| compound | space group | case | method | remark | isotropic ¹⁷⁷Hf hyperfine coupling a [MHz] | axial ¹⁷⁷Hf hyperfine coupling b (A∥ = a + 2b) [MHz] |
|---|---|---|---|---|---|---|
| monoclinic hafnium oxide | - | (C_O + S_O) complex, charge -1, spin 1/2, on the O site with 4 Hf at a mean 2.20 Å and the O site with 3 Hf at a mean 2.08 Å, about C1 symmetry, nucleus: Hf with 5 O at 2.04 to 2.35 Å, 1 C at 2.17 Å and 1 S at 2.54 Å, 2.17 Å from the atom with the most spin | PBEsol on HSE06 geometries | this charge is never the stable one; the isotropic part lacks core polarization | -14.6 | 1.92 |
| HZO | Pc | (Al_Hf + Al_Hf) complex, polar orthorhombic phase, Hf and Zr in alternate (001) planes, charge -1, spin 1/2, about C1 symmetry, nucleus: Hf with 7 O at 2.05 to 2.31 Å, 3.61 Å from the atom with the most spin | DD-PBE0 on HSE06 geometries | this charge is never the stable one; the isotropic part lacks core polarization | -7.05 | 0.51 |
| theta-alumina | - | (Hf_Al + V_O) complex, charge 0, spin 1/2, on the Al site with 6 O at a mean 1.93 Å and the O site with 3 Al at a mean 1.79 Å, about Cs symmetry, nucleus: Hf with 5 O at 2.07 to 2.27 Å, part of the defect and with the most spin | r2SCAN on HSE06 geometries | hardly checked against measurements for such a metal; the orbital term is left out, and may be large; the isotropic part lacks core polarization | 45.2 | -15.4 |
| hafnium silicate | I41/amd | (B_Si + V_O) complex, charge +2, spin 1/2, about Cs symmetry, nucleus: Hf with 7 O at 2.08 to 2.25 Å, 2.25 Å from the atom with the most spin | r2SCAN on HSE06 geometries | the isotropic part lacks core polarization | -15.8 | -0.96 |